When the Zn_Hg defect (site 3 of 5) in triclinic CdHg5Te6 in No. 1 (substitution level 1/10) is calculated with r2SCAN+D3(BJ)-ATM, the energy of substitution is -0.63 eV.

We ran rev-vdW-DF2 on the Bi_Se defect (site 2 of 4) in monoclinic TaMo4S6Se4 in No. 8 (substitution level 1/8) (remark: doubtful: it includes the strain energy of another functional's geometry) and found that its energy of substitution is 2.11 eV.

We ran PET-OMat-S (machine-learned potential) on tetragonal FeGa4In in No. 140 and found that its ΔHf is -0.01 eV per atom.

We ran rev-vdW-DF2 on the Cl_Te defect in hexagonal Sc3Sb2Te in No. 194 (substitution level 1/6) and found that its N(E) within ~0.4 eV of EF is 0.477 states/eV per atom.